DFT results

orthorhombic AgBaS₂ScSe (space group No. 63) was studied in HSE06, where its volume per atom equals 24 Å³/atom. cubic Ag₂CaIn (space group No. 225) was studied in PET-OMAD-S (machine-learned potential), where its volume per atom equals 21 Å³/atom. monoclinic Sb₃Te₂ (space group No. 12) was studied in SG4, where its volume per atom equals 30 Å³/atom. Within OFR2, orthorhombic Al₂S₄Sr (space group No. 66) is found to have a volume per atom of 23 Å³/atom.